Simulation summary

DFT-LDA run on NbRhGe (F-43m), uniaxially strained by +0.5% along [110] finished: volume = 16.9 Å³/atom
DFT (PBEsol) run on BaPd2P2 (P4/mmm) finished: volume = 19.9 Å³/atom
HISS run on Hf2Ti3Ir (R-3m) finished: volume = 18.0 Å³/atom
vdW-DF3-opt2 run on LaMo2Si2C (P4/mmm), +1.6% uniaxial strain along [110] finished: volume = 16.4 Å³/atom
PET-MAD-S 1.6 (machine-learned potential) run on TaV4 (I4/m) finished: volume = 14.6 Å³/atom
DFT (PBEsol) run on InCu2SiS4 (I-42m) finished: volume = 19.3 Å³/atom
SevenNet-0 (machine-learned potential) run on antiperovskite Mg3NSb finished: volume = 16.8 Å³/atom
mBEEF run on ZrCo2P2 (P-3m1), pressurized to 3 GPa finished: volume = 13.5 Å³/atom
PBE0 run on In3GaP3Sb (R3m) finished: volume = 26.4 Å³/atom
r2SCAN+SOC run on La3AuS6 (P-1), -3.6% biaxial strain in the (001) plane finished: volume = 25.3 Å³/atom
SevenNet-0 (machine-learned potential) run on VPd2Au (P4/mmm) finished: volume = 15.4 Å³/atom
DFT (PBEsol) run on VFeRhPt (Pmmm), uniaxially strained by -0.5% along [001] (remark: doubtful) finished: volume = 13.1 Å³/atom